Simulation summary

Sb$_2$Si$_3$S$_9$ (space group P6$_3$/m) ((0001) biaxial strain, ε = -1%) was studied in rev-vdW-DF2, where its volume equals 25 Å³/atom. Within r²SCAN, In$_4$Se$_3$S$_2$ (space group C2/m) is found to have a formation energy of -0.6 eV/atom. Co4Pt3Mn2 (space group C2/m) (-1.2% biaxial strain in the (001) plane) was studied in GGA-PBEsol, where its lattice constant a equals 10.91 Å, its lattice constant b equals 3.604 Å, its lattice constant c equals 5.970 Å, its density equals 13.84 g/cm³, its mean distance to the nearest neighbour equals 2.507 Å and its shortest distance from Pt to its first shell of neighbours equals 2.566 Å. Ta$_2$Pd$_3$Au$_4$ (space group C2/m) was studied in HISS+SOC, where its theoretical band gap equals 0.0 eV. Ti2PdAgGa4 (space group Amm2) was studied in MGGAC, where its density of states within about 0.2 eV of the Fermi level equals 0.638 states/eV per atom. Y$_3$Pt$_2$AuIn$_3$ (space group P-62m) was studied in HSEsol, where its theoretical band gap equals 0.0 eV. TaIr$_5$ (space group C2/m) was studied in LDA (remark: without LO-TO splitting), where its highest zone-center phonon equals 185 cm-1. Within BLYP, Cs$_2$Au$_2$SeS$_5$ (space group C2) is found to have an electron effective mass of 0.63 m_e. Sc$_2$InTe (space group R3m) was studied in PET-OMAD-S (machine-learned potential), where its bulk modulus equals 64 GPa. In2LaPt (space group Cmcm) (on the lattice of Mg2LaPt) was studied in r²SCAN, where its density of states within about 0.2 eV of the Fermi level equals 0.637 states/eV per atom. Zr$_2$NbB$_4$ (space group Immm) was studied in r²SCAN, where its density of states within about 0.2 eV of the Fermi level equals 0.372 states/eV per atom. Within HSE06+D3, C$_{16}$H$_{22}$Br$_6$F$_2$N$_2$Sn (space group P-1) is found to have a lattice constant a of 7.308 Å, a lattice constant b of 8.176 Å, a lattice constant c of 11.11 Å, a density of 2.360 g/cm³ and a mean distance to the nearest neighbour of 1.325 Å. NiCuAl (space group Imma) was studied in GGA-PBEsol, where its lowest optical phonon at the zone centre (negative if imaginary) equals -111.5 cm⁻¹. Within r2SCAN+D3(BJ), laitakarite (Bi4Se3) (space group R-3m) (+1% biaxial strain in the (10-10) plane) is found to have an energy relative to the unstrained cell of 1.069 meV/atom and a mean in-plane stress, positive in tension of 0.527 GPa. Within r2SCAN+rVV10+SOC, Mo$_3$Ru$_4$Ti (space group I4/mmm) is found to have a volume of 15 Å³/atom. digallium pentatelluride (space group I4/m) (under uniaxial strain of +3% in the [100] direction) was studied in PET-OMat-S+D3(BJ) (machine-learned potential), where its energy relative to the unstrained cell equals 3.664 meV/atom and its uniaxial stress, positive in tension equals 1.243 GPa. Al$_4$N$_2$PAs (space group Pmm2) was studied in SG4, where its reflectance at 589 nm equals 26.84 %, its refractive index at 589 nm equals 2.939, its extinction coefficient at 589 nm equals 0.742, its refractive index at 193 nm equals 1.715 and its extinction coefficient at 193 nm equals 1.809. Within HISS, In$_2$PbC (space group P6$_3$/mmc) is found to have a volume of 20 Å³/atom. Within mBEEF, bismuth-IV (space group Cmce) ((010) biaxial strain, ε = -1.5%) is found to have a density of states within about 0.2 eV of the Fermi level of 0.512 states/eV per atom. Within MACE-MPA-0 (machine-learned potential), Y$_3$Co$_3$In (space group Cmcm) is found to have a bulk modulus of 79 GPa. Within MACE-MPA-0 (machine-learned potential), MgSc$_3$N (space group Cmmm) is found to have a shear modulus (Hill average) of 48.55 GPa, a Young's modulus (Hill average) of 121.5 GPa, a Poisson's ratio (Hill average) of 0.251, a longitudinal speed of sound in a polycrystal of 6.895 km/s, a transverse speed of sound in a polycrystal of 3.975 km/s and an elastic Debye temperature of 494.9 K. Ti$_3$VC$_2$P$_2$ (space group P-3m1) was studied in r2SCAN+rVV10 (remark: doubtful: it includes the strain energy of another functional's geometry), where its energy relative to the P3m1 order equals -0.124 meV/atom. Within LDA, La$_2$Co$_2$PbGe$_3$Si$_2$ (space group Ima2) (remark: doubtful: it includes the strain energy of another functional's geometry) is found to have a formation energy of -0.5 eV/atom. Within LDA, MnGe2 (space group I4/mcm) is found to have a density of states within about 0.4 eV of the Fermi level of 0.824 states/eV per atom and a largest spin moment on one atom of 0.000 μB.